According to r²SCAN, SrAu2S2 (P-3m1) has an enthalpy of formation of -0.81 eV per atom.
At the PBEsol level, CsBaH3 (Pm-3m) shows an enthalpy of formation of -0.31 eV per atom.
At the PET-OMat-S (machine-learned potential) level, FeZn12 (Im-3) shows an enthalpy of formation of 0.03 eV per atom.
According to RPA@r²SCAN, Na2HF (P4/mmm) has an enthalpy of formation of -1.64 eV per atom.
At the PBEsol level, CaZn3Se3Te (R3m) shows an enthalpy of formation of -0.79 eV per atom.
At the PBEsol level, CaTl2MoWO8 (R3m) shows an enthalpy of formation of -2.03 eV per atom.
At the MACE-MPA-0 (machine-learned potential) level, Sc6S (P-31m) shows an enthalpy of formation of -0.45 eV per atom.
According to PBEsol, K2LiScBr6 (I4/m) has an enthalpy of formation of -1.86 eV per atom.
According to HSE06, NbIrCoCu (F-43m) (remark: doubtful: it includes the strain energy of another functional's geometry) has an enthalpy of formation of -0.12 eV per atom.
According to HSE06, LaCeCu2Sn2 (P-6m2) (remark: doubtful) has an enthalpy of formation of -0.84 eV per atom.
At the HSE06 level, MoRu2Ni (P4/mmm) shows an enthalpy of formation of 0.01 eV per atom.
According to vdW-DF-cx, Ni6Pd2Sn3Sb (Pmm2) (remark: doubtful: it includes the strain energy of another functional's geometry) has an enthalpy of formation of -0.10 eV per atom.
According to optB86b-vdW, Hf3In (P6_3/mmc) has an enthalpy of formation of -0.14 eV per atom.
According to PBEsol, Cu3Ti (Pmmn) has an enthalpy of formation of -0.11 eV per atom.
According to r²SCAN+rVV10, Mg2Zn3S2Te3 (R3m) (remark: doubtful: it includes the strain energy of another functional's geometry) has an enthalpy of formation of -0.87 eV per atom.
According to HSE06, MnCoPd2Ge8 (I4mm) (remark: not the ground state; doubtful: it includes the strain energy of another functional's geometry) has an enthalpy of formation of 0.08 eV per atom.